Simulation summary

Compound; System; Theory; Remark; ¹¹⁵In nuclear quadrupole coupling constant (C_Q) [MHz]
amorphous InGaZnO4 (cooled at 270 K/ps); "In atom (bonded to 5 O; 3.53 Å from the defect) at an O vacancy (charge 0; the missing O was bonded to 2 In and 2 Zn; nearest metals In at 1.4 Å, Zn at 2.0 Å, Zn at 2.0 Å, Zn at 3.3 Å and Ga at 3.3 Å)"; HSE06 on r²SCAN geometries; "such values missed their lab check, which had only other elements; a learned potential made the glass; the structure isn't a minimum in HSE06; includes a lasting rearrangement of the glass"; -184